Simulation summary

crystal & space group & system & functional & remark & result \\
\hline
TlRb7Ge8Te12 & #146 & spin polarisation off & r2SCAN+rVV10 & - & ρ 4.79 g/cm³; cohesive energy of the solid 3.02 eV atom⁻¹ \\
ZrAl4Mg2SiN8 & #1 & - & DFT (r2SCAN) & - & V/N 11 Å³/atom \\
intermetallic CoNi2Cu2 & #129 & - & PBEsol+DMFT at 600 K with a fixed double counting & - & proportion of states on the magnetic ions at the poorer edge of the DMFT band gap, defined as 0 if the gap is absent or set by a broad band 0.00 % \\
monoclinic Bi2Rh(11-1) & - & - & r2SCAN+rVV10 & - & surface energy σ 1.1 J/m^2 \\
magnesium nickel phosphide (Mg2NiP2) & #194 & - & r2SCAN+rVV10 & - & largest local moment 0.18 Bohr magnetons; spontaneous magnetization 0.06 T; Fermi-level spin polarization magnitude 19 %; E(lowest non-FM order) − E(FM) 10 meV per magnetic atom \\
intermetallic Nb5Mn3 & #229 & double counting: fixed, bands: pbesol, kelvin: 600 & PBEsol+DMFT at 600 K with a fixed double counting & - & proportion of states on the magnetic ions at the poorer edge of the DMFT band gap, defined as 0 if the gap is absent or set by a broad band 0.00 % \\
yttrium platinum silicide (Y2Pt3Si) & #2 & - & DFT (r2SCAN) & - & ρ 11.37 g/cm³; E_compound − E_competing phases 46 meV/atom; cohesive energy of the solid 6.25 eV atom⁻¹; DOS(EF) 0.42 per eV per atom \\
LiSiPS & Pca21 & - & hybrid DFT (HSE06) & - & calculated band gap 3.2 eV \\
Cu4TiAs2P2 & #156 & - & r2SCAN+rVV10 & - & V/N 15 Å³/atom \\
SnGeC & #65 & - & DFT (r2SCAN) & - & ρ 4.93 g/cm³; E_compound − E_competing phases 66 meV/atom; cohesive energy of the solid 4.85 eV atom⁻¹; DOS(EF) 0.01 per eV per atom \\
gallium tin vanadium oxide (Ga2SnVO4) & #1 & - & r2SCAN+U+rVV10 & - & ΔHf -1.9 eV atom⁻¹ \\
chromium vanadium telluride (CrVTe4) & #62 & - & r2SCAN+rVV10 & - & ρ 6.51 g/cm³; E_compound − E_competing phases 26 meV/atom; cohesive energy of the solid 3.56 eV atom⁻¹; DOS(EF) 0.27 per eV per atom \\
intermetallic Mn3Os3Ga2 & #115 & - & DFT (r2SCAN) & - & V/N 14 Å³/atom \\
Ge2MoS7 & Pc & - & r2SCAN+rVV10 & - & magnetic moment per atom 0.0 μB/atom \\
intermetallic CaSc2Ni & #11 & - & DFT (r2SCAN) & the magnetic order is undecided & largest local moment 0.08 Bohr magnetons; spontaneous magnetization 0.01 T; Fermi-level spin polarization magnitude 4 % \\
AlV2O5 & C2/c & - & r2SCAN+U & - & ΔHf -2.7 eV atom⁻¹ \\